{"formula": "a-Sn₀.₇₉Al₀.₁₃Ge₀.₀₈Ox", "xc": "r²SCAN", "remark": "a learned potential made the glass", "εs": 13.4}
{"formula": "a-Ta₀.₇Hf₀.₁₇Ti₀.₁₃O₂.₃₅", "xc": "r²SCAN", "remark": "a learned potential made the glass", "εs": 18.1}
{"formula": "amorphous silicon magnesium oxynitride (Si₀.₉₂Mg₀.₀₈O₀.₆₇₈N₀.₈₂₈)", "xc": "r²SCAN", "remark": "a learned potential made the glass", "εs": 7.37}
{"formula": "amorphous Hf92Nb8 oxide", "xc": "r²SCAN", "remark": "a learned potential made the glass", "εs": 18.9}
{"formula": "a-Al₀.₃₈Hf₀.₃₃Si₀.₂₉O₁.₈₁", "xc": "r²SCAN", "remark": "a learned potential made the glass", "εs": 9.83}
{"formula": "a-Sn₀.₄₂In₀.₂₇Al₀.₂₅Ga₀.₀₆O₁.₇₁", "xc": "r²SCAN", "remark": "a learned potential made the glass", "εs": 14.7}
{"formula": "a-Hf₀.₆₄Ta₀.₂Si₀.₁₆O₂.₁", "xc": "r²SCAN", "remark": "a learned potential made the glass", "εs": 15.3}
{"formula": "amorphous aluminum yttrium scandium oxynitride (Al₀.₇Y₀.₂₃Sc₀.₀₇O₀.₆₇₃N₀.₅₅₁)", "xc": "r²SCAN", "remark": "a learned potential made the glass", "εs": 12.6}
{"formula": "a-Ga₀.₃Zn₀.₂₉In₀.₂₄Si₀.₁₇O₁.₄₄", "xc": "r²SCAN", "remark": "a learned potential made the glass", "εs": 11.0}
{"formula": "a-Si₀.₄₇B₀.₂₅Zn₀.₁₆La₀.₁₂O₁.₆₆", "xc": "r²SCAN", "remark": "a learned potential made the glass", "εs": 7.20}
{"formula": "amorphous 56.5HfO₂·30.5WO₃·13La₂O₃", "xc": "r²SCAN", "remark": "a learned potential made the glass", "εs": 19.1}
{"formula": "amorphous zirconium lanthanum oxynitride (Zr₀.₉₂La₀.₀₈O₁.₆₂₇N₀.₂₂₂)", "xc": "r²SCAN", "remark": "a learned potential made the glass", "εs": 25.9}
{"formula": "amorphous silicon calcium oxynitride (Si₀.₇₁Ca₀.₂₉O₀.₇₈₅N₀.₆₁₇)", "xc": "r²SCAN", "remark": "a learned potential made the glass", "εs": 8.70}
{"formula": "a-AlYOx (Al:Y = 84:16)", "xc": "r²SCAN", "remark": "a learned potential made the glass", "εs": 9.91}
{"formula": "a-SiNH (atomic ratio Si:N:H = 72:16:12, 2.440 g/cc)", "xc": "r²SCAN", "remark": "a learned potential made the glass", "εs": 16.4}
{"formula": "a-In₀.₈₅Hf₀.₁₅Ox", "xc": "r²SCAN", "remark": "a learned potential made the glass", "εs": 16.6}